First-principles data

* Cu₆Cr₃RhMo₄O₂₄ (space group #15): derived from Berry phases for the Born charges (r²SCAN) max. principal BEC of Mo 10.91 e